Q: What does r2SCAN give for a Tl2BaGeTe4(110) slab in P-42_1c, no. 114 (remark: may be polar)?
A: The γ_surf is 0.3 J m⁻².